First-principles data

optB88-vdW//rev-vdW-DF2 run on elementary step MoI4(ads) + SiI3(ads) → MoI3(ads) + SiI4(ads) on Si-terminated hexagonal MoSi2(10-11) (remark: this method puts whole depositions too far uphill; the surface itself rearranges; an adsorbate has partly split) finished: reaction energy (each species adsorbed separately) = 0.90 eV
DFT-PBEsol run on amorphous SiO2 with 4.1 OH per nm², band of the O-H stretch of weakly hydrogen-bonded OH bonded to Si (mixed with the O-H stretch of hydrogen-bonded OH bonded to Si; one mode per cell) at the reacting site before the step O-H* + O-Si(nPr)Cl2* → (O)2Si(nPr)Cl* + HCl (earlier: Si(nPr)Cl3 binds at O-H and loses Cl as HCl), 1.5 nm² cell (remark: such values missed their lab check in r2SCAN+rVV10; one small patch, and a learned potential made the glass) finished: harmonic wavenumber = 3540 cm-1
binary-encounter-Bethe (BEB) theory on G0W0 levels//ωB97X-D3(BJ) run on gaseous InCl3(py), name: trichloro(pyridine)indium (remark: not checked against measurements) finished: electron-impact ionization rate coefficient (Maxwellian electrons, kT = 2 eV) = 5.8e-16 m³/s, electron-impact ionization rate coefficient (Maxwellian electrons, kT = 3 eV) = 5.2e-15 m³/s, electron-impact ionization rate coefficient (Maxwellian electrons, kT = 5 eV) = 3.5e-14 m³/s, electron-impact ionization rate coefficient (Maxwellian electrons, kT = 10 eV) = 1.9e-13 m³/s
harmonic transition-state theory on rev-vdW-DF2 run on reaction AlH2(Me-amd)* → AlH(Me-amd)* + H* on Al/Cu-terminated θ-CuAl2(101), Me-amd: N,N'-dimethylacetamidinate (remark: this method missed its lab check on barriers; no saddle, as the path falls straight to the products) finished: log10 of the forward rate constant in s⁻¹ (200 °C) = 11.7, log10 of the forward rate constant in s⁻¹ (300 °C) = 12.1, log10 of the forward rate constant in s⁻¹ (400 °C) = 12.4, log10 of the backward rate constant in s⁻¹ (300 °C, per site at unit coverages) = 9.4, log10 of the reaction probability per collision from the gas (300 °C) = 0.0
DFT-r2SCAN run on Nb3Al (Pm-3n, No. 223), freestanding nanowire (growth direction [100], diameter 0.83 nm), 16 atoms per repeat, as Al4Nb12 (remark: magnetic here, unlike the bulk, perhaps spuriously) finished: mean change in bond length on relaxing from the ideal cut = -3.3 %, largest distance between nuclei across the wire = 6.6 Å
PBE0-D3(BJ)/SMD//B3LYP-D4 run on silicon oxidation by aqueous H2O2 in the cluster approximation (Si-Si bond of SiH(SiH3)2-SiH3), 1 further explicit water, etchant at 1 mol/L, multistep oxidation (remark: this method missed its lab check) finished: Gibbs energy of the reactant complex relative to the separated reactants (25 °C) = 27.7 kJ/mol, Gibbs energy of the first transition state relative to the separated reactants (Si-O forms, 25 °C) = 142.1 kJ/mol, Gibbs energy of the intermediate relative to the separated reactants (with the bond whole, 25 °C) = 134.1 kJ/mol, Gibbs energy of the second transition state relative to the separated reactants (Si-O forms, Si-Si breaks and O-O breaks, 25 °C) = 132.1 kJ/mol, Gibbs energy of the product complex relative to the separated reactants (25 °C) = -432.0 kJ/mol
rev-vdW-DF2 run on HCHO* → HCO* + H* on acac-precovered Ir(111) (3.1 acac/nm²), 1.61 nm² cell, acac: acetylacetonate (remark: this method missed its lab check on clean surfaces' barriers; the layer rearranges into a higher form than its reference, and a lower one may exist; the layer has a lower arrangement that the search missed; the search may have missed a lower arrangement of the layer; the saddle is mainly another motion than the bond's breaking) finished: activation barrier from the adsorbed reactant = 0.10 eV
r²SCAN+rVV10 run on amorphous Si3N4 with 4.3 NH2 and 4.3 NH per nm², band of the Si-N stretch of NH bonded to Hf and two Si (one mode per cell) at the reacting site after the step N-H* + Hf(NMe2)4 → N-Hf(NMe2)3* + HNMe2, 1.2 nm² cell (remark: one small patch, and a learned potential made the glass; the product may have lower forms) finished: mean length of the stretching bonds = 1.771 Å, Cartesian force constant between the bond's two atoms (along the bond) = 13.3 eV/Å²